Computed values

crystal	theory	remark	work of separation (WoS) [J m⁻²]	adhesion work (no more than twice the surface energy of the metal) [J m⁻²]	wetting angle θ [°]
Cu(111) on BaO-ended BaZrO3(001) (cubic perovskite structure)	r2SCAN+rVV10	this method failed a lab check: a work of adhesion's change between two substrates	0.84	0.84	123